## SiO$_{2}$(101) surface (α-cristobalite) bearing 4.9 OH/nm² as single silanols, reaction O-Zr(NMe2)3* + H2O → O-Zr(NMe2)2(OH)* + HNMe2 (co-reactant's ligand exchange; following O-H* + Zr(NMe2)4 → O-Zr(NMe2)3* + HNMe2; the grafted Zr is bonded to one O and one OH of the surface), surface cell area 1.63 nm²
RPBE//r²SCAN+rVV10 results
remark: not checked against measurements; includes a rearrangement after desorption; other bonds change too; the starting surface has a lower form
E$_{des}$ (product): -0.46 eV

## Si(111) with one H bonded to every outermost Si atom, etch step (*Si)SiCl3 + Cl(g) → *Si• + SiCl4(g) (Cl• breaking the last Si-Si back bond; once the site has reacted with 2 HCl), surface unit cell of 1.15 nm²
RPBE//r²SCAN+rVV10 results
remark: not checked against measurements; the path was followed in a higher electronic state
reaction energy of the product desorption step: -0.25 eV